Calculated properties

[r2SCAN+rVV10] K2AcPuTe4 [P2/m]: volume per atom = 38.8 A^3/atom
[r2SCAN] IrCoCa [Imma] (remark: metallic, and in good metals electrons carry most of the heat): Pugh's ductility index (B/G) = 2.28, longitudinal wave speed cL = 4.50 km s⁻¹, vt = 2.37 km s⁻¹, average sound velocity = 2.65 km s⁻¹, Debye characteristic temperature = 307 K, minimal lattice thermal conductivity (k_min) = 0.78 W/(m K)